Simulation summary

Calculations on tetragonal (P42/nmc) HfO2 with Gd on 6.25% of the cation sites and compensating vacancies on 1.56% of the O sites (clamped to the polar phase's (001) plane at -3% biaxial strain, in its own lowest orientation, one quasi-random Hf30Gd2O63 cell) with r2SCAN+rVV10 yield a mean Born effective charge of Gd of 4.03 e, a mean Born effective charge of Hf of 5.26 e and a mean Born effective charge of O of -2.63 e.
Calculations on monoclinic (P21/c) Hf0.5Zr0.5O2 with Gd on 6.25% of the cation sites, Ce on 3.12% of the cation sites and compensating vacancies on 1.56% of the O sites (stress-free, one quasi-random Zr15Hf14Gd2CeO63 cell) with r2SCAN+rVV10 yield a mean Born effective charge of Gd of 3.95 e, a mean Born effective charge of Hf of 5.16 e, a mean Born effective charge of Zr of 5.25 e, a mean Born effective charge of Ce of 5.33 e and a mean Born effective charge of O of -2.61 e.
Calculations on Hf0.5Zr0.5O2 in the tetragonal P42/nmc structure with Gd replacing 6.25% of the cations, charge-balanced by vacancies on 1.56% of the O sites (εxx = εyy = +2% referred to the polar phase's (001) plane, this phase's own lowest-energy orientation, one SQS realization, Hf15Zr15Gd2O63) with r2SCAN+rVV10 (remark: the tetragonal cell is distorted, and is tetragonal only on average) yield a mean Born effective charge of Gd of 3.94 e, a mean Born effective charge of Hf of 5.08 e, a mean Born effective charge of Zr of 5.16 e and a mean Born effective charge of O of -2.56 e.
Calculations on Gd,F-codoped polar orthorhombic ZrO2 (Pca2₁) with Gd on 6.25% of cation sites and F on 3.12% of anion sites (zero external stress, random alloy modelled by one Zr30Gd2O62F2 SQS) with r2SCAN+rVV10 yield a mean Born effective charge of Gd of 4.07 e, a mean Born effective charge of Zr of 5.34 e, a mean Born effective charge of O of -2.67 e and a mean Born effective charge of F of -1.56 e.
Calculations on t-phase (P42/nmc) ZrO2 with Gd and Ge dopants on 12.5% and 6.25% of the cation sites and compensating vacancies on 3.12% of the O sublattice (zero external stress, random alloy modelled by one Zr26Gd4Ge2O62 SQS) with r2SCAN+rVV10 (remark: the tetragonal cell is distorted, and is tetragonal only on average) yield a mean Born effective charge of Gd of 4.04 e, a mean Born effective charge of Zr of 5.36 e, a mean Born effective charge of Ge of 3.88 e and a mean Born effective charge of O of -2.63 e.
Calculations on monoclinic (P21/c) HfO2 with Gd on 12.5% of the cation sites, Ti on 6.25% of the cation sites and compensating vacancies on 3.12% of the O sites (stress-free, one quasi-random Hf26Gd4Ti2O62 cell) with r2SCAN+rVV10 yield a mean Born effective charge of Gd of 4.03 e, a mean Born effective charge of Hf of 5.10 e, a mean Born effective charge of Ti of 4.80 e and a mean Born effective charge of O of -2.55 e.
With r2SCAN+rVV10, we obtain for tetragonal (P42/nmc) ZrO2 co-doped with 12.5 at.% Gd and 12.5 at.% Ta (cation basis) (zero external stress, random alloy modelled by one Zr24Gd4Ta4O64 SQS) a mean Born effective charge of Gd of 4.11 e, a mean Born effective charge of Zr of 5.46 e, a mean Born effective charge of Ta of 6.05 e and a mean Born effective charge of O of -2.68 e.